[HSE06 hybrid DFT] Rb6TaNbSe6Te2 [Cm]: computed band gap E_g = 2.5 eV
[HSE12] (110)-oriented ZnAg₄Pd₅ surface [P4/mmm, no. 123], thickness t = 8.0 Å: computed band gap E_g = 0.0 eV